First-principles data

CeIrGe₃ (space group I4mm, no. 107) / DFT (r2SCAN) / elastic shear modulus: 52 GPa / Young's modulus (Y): 134 GPa
Bi2Ga2Al2O9 (space group Pbam) / G0W0 with spin-orbit coupling / computed bandgap energy: 4.71 eV
SrZrO₃(101) slab (space group Pnma, no. 62) / DFT (r2SCAN) / surface energy per unit area: 1.26 J/m2
TiCl₂F (space group Immm, no. 71) / r2SCAN+U+rVV10 / ΔH_f: -2.53 eV atom⁻¹